Computed values

With r2SCAN+rVV10, we obtain for BiSbTe3 (R3m) a volumetric mass density of 6.98 g/cm3, a decomposition energy ΔE_d (compound minus competing phases) of 0 meV/atom and a cohesive energy of 2.77 eV per atom.